Computed values

Crystal & Symmetry & Method & Density of states within about 0.2 eV of the Fermi level [states/eV per atom] & Mean Fermi velocity [10⁵ m/s] & Drude plasma energy (mean over directions) [eV] & Drude plasma energy (in the basal plane) [eV] & Resistivity times mean free path, ρλ (mean over directions) [10⁻¹⁶ Ω m²] & Resistivity times mean free path, ρλ (in the basal plane) [10⁻¹⁶ Ω m²] \\
\hline
rhombohedral strontium monosilicide & R3̄m & PBEsol & 0.637 & 4.961 & 4.362 & 5.199 & 15.61 & 11.15 \\